Simulation summary

| Formula | Space group | Method | Remark | Highest optical phonon frequency at Γ [1/cm] |
|---|---|---|---|---|
| Au6InSb | I4/mmm | WC | without LO-TO splitting | 158 |
| Y2Sc2BiS3 | Cmmm | PBEsol | without LO-TO splitting | 344 |
| Sc2MnGa | P4/mmm | PBEsol | without LO-TO splitting | 248 |
| C10H16N2O3Te4 | C2/c | HSE06+D3(BJ) | without LO-TO splitting | 3400 |
| CdI2-type MgI2 | P-3m1 | r2SCAN+rVV10 | without LO-TO splitting | 263 |
| VGeO4 | I-4 | MACE-MPA-0 (machine-learned potential) | doubtful: it relaxed to a cell whose proportions differ from the given one's by over 8%; without LO-TO splitting | 851 |
| Mg2Ru2Ga3 | C2/m | PET-OMat-S (machine-learned potential) | without LO-TO splitting | 279 |
| CrFe2Si3 | Cmmm | LDA | doubtful: it relaxed to a cell whose proportions differ from the given one's by over 8%; without LO-TO splitting | 476 |